Compound, Symmetry, Case, Theory, Remark, Result
Mo2C, P-31m, "Ge substituting for C (site 2 of 2), 1 in 9", DFT-HSE06, -, density of states within about 0.4 eV of the Fermi level 0.498 states/eV per atom
Ga2PdRhLa, No. 119, -, MS-B86bl, -, density of states within about 0.4 eV of the Fermi level 0.583 states/eV per atom
RhY3Ge3, No. 2, "neutral Ge on the Rh site, 28-atom host supercell", DFT-r2SCAN, -, density of states within about 0.4 eV of the Fermi level 0.501 states/eV per atom
ZnAg2Si2, No. 12, -, HSE12, -, density of states within about 0.4 eV of the Fermi level 0.248 states/eV per atom
PdPt3CaB, No. 191, "neutral Pt on the Pd site, 36-atom host supercell", DFT-HSE06, -, density of states within about 0.4 eV of the Fermi level 0.329 states/eV per atom
TaNb2W3C3, P3m1, "neutral W vacancy (site 1 of 3), 36-atom cell", HISS, -, density of states within about 0.4 eV of the Fermi level 0.285 states/eV per atom
VMoSe4, No. 51, "Cl atom occupying a Se lattice site (next to 1 Mo and 2 V), 1 out of 16", r2SCAN+rVV10, -, density of states within about 0.4 eV of the Fermi level 0.312 states/eV per atom; spin polarisation near the Fermi level -29.36 %; net spin moment of the cell 2.536 μB; largest spin moment on one atom 0.848 μB
Ti10Ge3Si3, No. 38, -, DFT-r2SCAN, -, density of states within about 0.4 eV of the Fermi level 0.652 states/eV per atom
Ni3PtY2Si4, No. 115, "neutral Y vacancy, 30-atom host supercell", DFT-HSE06, -, density of states within about 0.4 eV of the Fermi level 0.380 states/eV per atom
Al2In2N3As, No. 6, "neutral Al vacancy (site 3 of 4), 32-atom host supercell", DFT-r2SCAN, doubtful, density of states within about 0.4 eV of the Fermi level 0.180 states/eV per atom
Sr2ZrAlO6, Fm-3m, "neutral Zr-on-Sr antisite, 30-atom cell", DFT-PBEsol, -, density of states within about 0.4 eV of the Fermi level 0.414 states/eV per atom
In3Cu8Hf, No. 1, -, DFT-r2SCAN, -, density of states within about 0.4 eV of the Fermi level 0.260 states/eV per atom